Q: What does MACE-MPA-0 (machine-learned potential) give for ZrB<sub>12</sub> (Fm-3m, cubic) (+2% biaxial (001) strain at constant perpendicular cell length)?
A: The energy difference ΔE with respect to the unstrained lattice is 10.85 meV per atom and the average in-plane stress (tensile positive) is 10.79 GPa.

Q: What does PBEsol give for Zn<sub>2</sub>Ga<sub>3</sub>AlO<sub>8</sub> (R-3m, rhombohedral) ([1-100], [0001] shear strain component = +1.8%)?
A: The energy difference ΔE with respect to the unstrained lattice is 0.821 meV per atom and the shearing stress is 1.403 GPa.

Q: What does CHGNet 0.3.0 (machine-learned potential) give for CaPt<sub>2</sub>AlSn (P4/nmm, tetragonal) ([110] axis strained uniaxially by +2%)?
A: The energy difference ΔE with respect to the unstrained lattice is 0.306 meV per atom and the uniaxial stress (+ tensile, − compressive) is 0.279 GPa.

Task: estimate the LDA result for LiH3O2 (C2/m) (+1.5% biaxial strain in the (001) plane).
Answer: energy difference ΔE with respect to the unstrained lattice 0.614 meV per atom and average in-plane stress (tensile positive) 0.972 GPa

Q: What does PBEsol give for ZrSnSe<sub>2</sub>S<sub>2</sub> (P-4, tetragonal) (+1.6% isotropic strain within the (110) plane)?
A: The energy difference ΔE with respect to the unstrained lattice is 1.021 meV per atom and the average in-plane stress (tensile positive) is 0.465 GPa.

Task: estimate the MACE-MPA-0+D3(BJ) (machine-learned potential) result for Zn5S3Se2 (R3m) (-2.25% uniaxial strain along [0001]).
Answer: energy difference ΔE with respect to the unstrained lattice 3.717 meV per atom and uniaxial stress (+ tensile, − compressive) -2.518 GPa

Q: What does r²SCAN give for Ag<sub>6</sub>SeO<sub>6</sub> (R-3, rhombohedral) (-1% isotropic strain within the (11-20) plane)?
A: The energy difference ΔE with respect to the unstrained lattice is 0.761 meV per atom and the average in-plane stress (tensile positive) is -0.766 GPa.

Q: What does r²SCAN give for CsNaCd<sub>2</sub>Sb<sub>2</sub> (P-3m1, trigonal) ([1-100] axis strained uniaxially by -3%)?
A: The energy difference ΔE with respect to the unstrained lattice is 4.964 meV per atom and the uniaxial stress (+ tensile, − compressive) is -1.632 GPa.

Task: estimate the MACE-MPA-0 (machine-learned potential) result for chalcopyrite CuAlS<sub>2</sub> (+2% isotropic strain within the (110) plane).
Answer: energy difference ΔE with respect to the unstrained lattice 6.546 meV per atom and average in-plane stress (tensile positive) 2.758 GPa

Task: estimate the PBEsol result for Co<sub>6</sub>SiSb (P4/mmm, tetragonal) ([001] axis strained uniaxially by -0.75%).
Answer: energy difference ΔE with respect to the unstrained lattice 0.471 meV per atom and uniaxial stress (+ tensile, − compressive) -1.363 GPa

Task: estimate the PET-MAD-S 1.6 (machine-learned potential) result for a sheet of SnZnSe2 (+1.2% biaxial strain in its plane).
Answer: energy difference ΔE with respect to the unstrained lattice 2.657 meV per atom and mean in-plane stress (σ<sub>xx</sub> + σ<sub>yy</sub>)/2 (negative in compression) 0.997 N/m

Task: estimate the GFN1-xTB (tight binding) result for HfTiV<sub>2</sub>N<sub>4</sub> (Pmm2, orthorhombic) ([001] axis strained uniaxially by -0.8%).
Answer: energy difference ΔE with respect to the unstrained lattice 0.139 meV per atom and uniaxial stress (+ tensile, − compressive) -1.938 GPa